Calculated properties

According to r2SCAN shifted to the HSE06 gap, CmCl3 (P6_3/m, no. 176) has a long-wavelength refractive index of 1.90, an optical permittivity ε_opt of 3.63, a real refractive index (589 nm) of 1.94, a long-wavelength refractive-index anisotropy of 0.045, an optical birefringence at 589 nm of 0.048 and an Abbe number of 43.

At the r2SCAN+U level, IrMnO6Rh (P-31c, no. 163) shows a cell volume per atom of 10.6 Å³/atom.